Computed values

Crystal & System & Theory & Remark & Result \\
\hline
glassy SiO_x at x = 1.75 (Si$_{40}$O$_{70}$ structural model) & reaction Si-Si + NH3 → Si-NH2 + H-Si of one molecule with one Si-Si bond, transition state, at a typical 2.32 Å Si–Si bond, attacked Si bonded to 3 O and 1 Si, leaving Si to 2 O and 2 Si at 106°, 106° and 117° to the bond & r²SCAN+rVV10 & the glass is a bond-switching model; the search may have missed a lower form & imaginary vibrational frequency with the remaining glass atoms frozen 389 cm^-1; distance between the attacked and leaving Si atoms 3.42 Å; distance from the molecule-derived N to the attacked Si site 1.77 Å; separation between the incoming molecule's N and the transferred H 1.11 Å; distance between the leaving Si and the transferred H 1.85 Å \\
non-crystalline GeSe$_{2}$ & reaction Ge-Se + H2S → Ge-SH + H-Se of one molecule with one Ge-Se bond, transition state for one 2.44 Å Ge–Se bond chosen for a low TS energy, attacked Ge bonded to 2 Se, leaving Se bonded to 2 Ge with a bond angle of 94° & r²SCAN+rVV10 & a learned potential made the glass; the attacked bond doesn't fully break & imaginary vibrational frequency with the remaining glass atoms frozen 393 cm^-1; distance between the attacked Ge and the leaving Se 2.62 Å; distance from the molecule-derived S to the attacked Ge site 2.42 Å; separation between the incoming molecule's S and the transferred H 1.86 Å; distance between the leaving Se and the transferred H 1.61 Å \\